formula; method; remark; log10 of the compensating charge density in e/cm³
700 °C-grown Ge with 10^19.84/cm³ Ga doping; VASP (PBEsol with hybrid band edges); an upper limit; 12
10^17 cm⁻³ Na-doped SnS from growth at 295 °C and anion share 1; VASP (PBEsol); an upper limit; 12
10^20.46 cm⁻³ Nb-doped WS2 from growth at 1100 °C and anion share 0.85; HSE06 defect energies with mass action; an upper limit; 12